Simulation summary

Q: What does r2SCAN+rVV10 give for the band of the Si-O stretch of O bonded to Mo and Si (mixed with the symmetric Mo-O stretch of O bonded to Mo and Si; one mode per cell) at the reacting site after the step O-H* + O-MoCl4* → (O)2MoCl3* + HCl (earlier: MoCl5 binds at O-H and loses Cl as HCl) on amorphous SiO2 with 4.1 OH per nm² (1.5 nm² cell) (remark: one small patch, and a learned potential made the glass; the product may have lower forms)?
A: The share of the named motion in the band is 47 %.